## Y₂LaCaTe₄ [#10], uniaxial strain ε = +1.6% along [001]
r²SCAN results
N(E) within ~0.2 eV of EF: 0.527 states/eV per atom
strain energy: 1.175 meV/atom
uniaxial stress σ (positive in tension): 0.756 GPa

## AlZnAgSc [#216], constrained to the ScCuZnAl lattice
LDA results
N(E) within ~0.2 eV of EF: 0.275 states/eV per atom
average vF: 8.205 10⁵ m/s

## B2 TiNi
r²SCAN results
N(E) within ~0.2 eV of EF: 1.266 states/eV per atom
average vF: 3.588 10⁵ m/s

## Ag₂Ti₃ [#139]
WC results
N(E) within ~0.2 eV of EF: 1.083 states/eV per atom

## Sc4Si2N [I4/mmm]
WC results
N(E) within ~0.2 eV of EF: 0.868 states/eV per atom

## Mo₃Nb [#11]
rSCAN results
N(E) within ~0.2 eV of EF: 0.657 states/eV per atom

## hexagonal Pd₂Si, (112̄0) biaxial strain, ε = -2%
LDA results
N(E) within ~0.2 eV of EF: 0.203 states/eV per atom

## Ta4Os [I4/m]
r2SCAN+rVV10 results
N(E) within ~0.2 eV of EF: 0.546 states/eV per atom

## Ni4In3Sn2Sb [P3m1], on the lattice of Pd4In3Sn2Sb
vdW-DF-C09 results
N(E) within ~0.2 eV of EF: 0.471 states/eV per atom

## Sn₂Sc₆S [#164]
BEEF-vdW results
N(E) within ~0.2 eV of EF: 1.127 states/eV per atom

## AlMo₂Ti₃ [#123]
rSCAN results
N(E) within ~0.2 eV of EF: 0.958 states/eV per atom

## IrRu₇ [#139]
PBEsol results
N(E) within ~0.2 eV of EF: 0.981 states/eV per atom

## rock-salt YSe, 1.5 GPa
r²SCAN results
N(E) within ~0.2 eV of EF: 0.481 states/eV per atom
average vF: 8.720 10⁵ m/s

## Pt4Mg3Al [I4/mmm]
PBEsol results
N(E) within ~0.2 eV of EF: 0.209 states/eV per atom
polycrystalline shear modulus in the Voigt-Reuss-Hill approximation: 78.23 GPa
Hill Young's modulus EH: 200.3 GPa
stiffness matrix element C11: 242.2 GPa
stiffness matrix element C12: 114.6 GPa
stiffness matrix element C13: 112.9 GPa

## NiPdCo₂Fe₆ [#99]
mBEEF results
N(E) within ~0.2 eV of EF: 0.450 states/eV per atom
spin polarisation in the vicinity of the Fermi level: -44.11 %
largest local magnetic moment (spin contribution): 3.146 μ_B

## β-ZrSi [#63]
TM results
N(E) within ~0.2 eV of EF: 0.281 states/eV per atom
average vF: 4.768 10⁵ m/s